First-principles data

MnAu4Al2 [I4/mmm]
functional: DFT-r2SCAN
Mn-site μ_spin magnitude (incl. SOC): 4.05 μB

Li₂Np₃PuS₆ [C2/m, no. 12]
functional: DFT-r2SCAN
Np-site μ_spin magnitude (incl. SOC): 3.56 μB
Pu-site μ_spin magnitude (incl. SOC): 4.79 μB
total spin magnetic moment with spin-orbit coupling: 17.88 μB per formula unit

WMoCr₂ [Fm3̄m, no. 225]
functional: DFT-r2SCAN
W-site μ_spin magnitude (incl. SOC): 0.21 μB
Mo-site μ_spin magnitude (incl. SOC): 0.25 μB
Cr-site μ_spin magnitude (incl. SOC): 0.42 μB
total spin magnetic moment with spin-orbit coupling: 0.27 μB per formula unit

V2Pd9Te [P4/mmm]
functional: DFT-r2SCAN
V-site μ_spin magnitude (incl. SOC): 1.67 μB

FeOs₂Be₃ [P6₃/mmc, no. 194]
functional: DFT-r2SCAN
Fe-site μ_spin magnitude (incl. SOC): 1.98 μB
Os-site μ_spin magnitude (incl. SOC): 0.13 μB

BaHg2TcF8 [P-1]
functional: DFT-r2SCAN
Tc-site μ_spin magnitude (incl. SOC): 1.70 μB

Gd3SnO [Pm-3m]
functional: DFT-r2SCAN
Gd-site μ_spin magnitude (incl. SOC): 7.06 μB

Li₄CuOsO₆ [C2, no. 5]
functional: DFT-r2SCAN
Cu-site μ_spin magnitude (incl. SOC): 0.82 μB
Os-site μ_spin magnitude (incl. SOC): 1.11 μB
total spin magnetic moment with spin-orbit coupling: 0.91 μB per formula unit

U₂Ni₂₁B₆ [Fm3̄m, no. 225]
functional: DFT-r2SCAN
U-site μ_spin magnitude (incl. SOC): 0.00 μB
Ni-site μ_spin magnitude (incl. SOC): 0.00 μB
total spin magnetic moment with spin-orbit coupling: 0.00 μB per formula unit

Cu₁₀Co₄MnSn₅S₂₀ [I4̄, no. 82]
functional: DFT-r2SCAN
Co-site μ_spin magnitude (incl. SOC): 2.25 μB
Mn-site μ_spin magnitude (incl. SOC): 4.13 μB

YMgSn [P6̄2m, no. 189]
functional: DFT-r2SCAN
Y-site μ_spin magnitude (incl. SOC): 0.28 μB
total spin magnetic moment with spin-orbit coupling: 0.86 μB per formula unit

NpPu₂N₃ [Immm, no. 71]
functional: DFT-r2SCAN
Np-site μ_spin magnitude (incl. SOC): 2.51 μB
Pu-site μ_spin magnitude (incl. SOC): 4.03 μB

Cs₃Ac₂NpSe₆ [C2/m, no. 12]
functional: r2SCAN+rVV10
Np-site μ_spin magnitude (incl. SOC): 3.63 μB

Cs₃Li₂PuCl₉ [P3̄m1, no. 164]
functional: r2SCAN+U
Pu-site μ_spin magnitude (incl. SOC): 3.67 μB
total spin magnetic moment with spin-orbit coupling: 3.84 μB per formula unit

MnPd6Au [P4/mmm]
functional: DFT-r2SCAN
Mn-site μ_spin magnitude (incl. SOC): 4.17 μB

Ac₄Ti₄O₁₁ [Pm, no. 6]
functional: r2SCAN+U
Ti-site μ_spin magnitude (incl. SOC): 0.66 μB